Simulation summary

formula; case; method; remark; mean Gd Born charge Z* parallel to a [e]; mean Born effective charge Z*_bb of Gd [e]; average c-axis Born charge of gadolinium [e]; mean Sc Born charge Z* parallel to a [e]; mean Born effective charge Z*_bb of Sc [e]; average c-axis Born charge of scandium [e]
GdScO₃ crystallized in a perovskite lattice; coherently strained (001) film, biaxial ε_∥ = -2%, P21/m symmetry, referred to pseudocubic axes with b ≥ a; PBEsol on r2SCAN+rVV10 geometries; not checked against measurements; 4.03; 3.54; 4.06; 4.17; 3.95; 4.00